At the GGA-PBE level, alpha-dipotassium ditelluride shows an E_f of -0.85 eV/atom.

According to r2SCANh, Li5Lu5Mg2O12 [I-4m2] has an E_f of -3.13 eV/atom.

According to r²SCAN, tetragonal Ta3Hf2C3N2 [#139] has an E_f of -1.16 eV/atom.

At the r²SCAN level, LaPt3O6 [Cmmm] shows an E_f of -1.32 eV/atom.

At the r²SCAN level, cubic V-Fe-Be compound VFe2Be [#225] shows an E_f of -0.04 eV/atom.

At the r2SCAN+rVV10 level, monoclinic Li2CdCl4 (lithium cadmium chloride) [#5] shows an E_f of -1.78 eV/atom.

According to r²SCAN, orthorhombic Rh5Be4Ge (rhodium beryllium germanide) [#65] has an E_f of -0.63 eV/atom.

According to r²SCAN, tetragonal HoRu2Ge2 (holmium ruthenium germanide) [#139] has an E_f of -0.70 eV/atom.

At the r²SCAN level, orthorhombic KB2H7 [#29] shows an E_f of -0.29 eV/atom.

According to r2SCAN+rVV10, rock-salt bismuth monoselenide has an E_f of -0.15 eV/atom. Measurements on BiSe (P-3m1) find a formation enthalpy of -46.1 kJ/mol (298.15 K).

At the r2SCAN+rVV10 level, monoclinic Mg3V2O6 (magnesium vanadium oxide) [#12] shows an E_f of -2.81 eV/atom.

According to r2SCAN+rVV10, monoclinic Sr2CuPdO4 (strontium copper palladium oxide) [#11] has an E_f of -1.91 eV/atom.

According to r²SCAN, monoclinic ordered K0.5Li0.5Sn [#15] (no spin) has an E_f of -0.26 eV/atom.

At the r²SCAN level, MnCrSbO6 [P312] shows an E_f of -1.89 eV/atom.

According to r²SCAN, orthorhombic Li2TiO3 (lithium metatitanate) [#36] has an E_f of -2.80 eV/atom. Experimentally, Li2TiO3 (C2/c) has a formation enthalpy of -1670.7 kJ/mol (298.15 K).

At the r²SCAN level, cubic ordered Zr0.5Ti0.5Re [#225] shows an E_f of -0.29 eV/atom.